Be2Zn3S5 (R3m)
functional: r2SCAN meta-GGA
average electron effective mass: 0.42 m₀